We ran r²SCAN+rVV10 on GdZnI5 (Cc) and found that its mass density is 5.11 g/cc, its energy relative to competing phases is 27 meV/atom and its energy of cohesion is 3.06 eV/atom.

When wurtzite MgSe (P6_3mc) is calculated with r²SCANh, the calculated band gap is 3.89 eV. Measurements on MgSe (zinc blende, F-43m) find a band gap of 4.05 eV (300 K).

We ran r²SCAN+rVV10 on tetragonal MgInAlTe4 (I-4) and found that its enthalpy of formation is -0.65 eV/atom.

When tetragonal MnCoPt2 (P4/mmm) is calculated with r²SCAN+rVV10, the mass density is 15.06 g/cc, the energy relative to competing phases is 39 meV/atom, the energy of cohesion is 5.60 eV/atom and the density of states at the Fermi level is 0.39 per eV per atom.

We ran r2SCAN on cubic Rb3DyF6 (Fm-3m) (remark: 4f levels left out) and found that its calculated band gap is 6.58 eV.

We ran r²SCAN+rVV10 on tetragonal RbMn2SbTe (I4mm) and found that its largest atom-resolved magnetic moment is 4.17 μ_B, its saturation magnetic polarisation Js is 0.00 T and its FM stabilisation energy against the most favourable competing order is -339 meV per magnetic atom.

We ran r²SCAN+U on K14Co8O23 (C2/m) and found that its atomic volume is 17.2 Å³/atom.

We ran r2SCAN on monoclinic Ni3Fe3Se5S3 (Cm) and found that its net magnetic moment μ is 0.01 μB/atom.

We ran a fit to the RPA's screening (on r²SCAN's bands) on trigonal Ag2TeCl6 (P-31m) and found that its screening parameter μ is 1.22 Å⁻¹.

We ran r²SCAN+rVV10 on K2NaGaAs2 (Ibam) and found that its shear modulus G is 16 GPa and its Young's modulus of elasticity is 39 GPa.

We ran r2SCAN on RbKZrF6 (R3) and found that its net magnetic moment μ is 0.00 μB/atom.

We ran r²SCAN+U+rVV10 on triclinic MoO(OH)3 (P1) and found that its net magnetic moment μ is 0.12 μB/atom.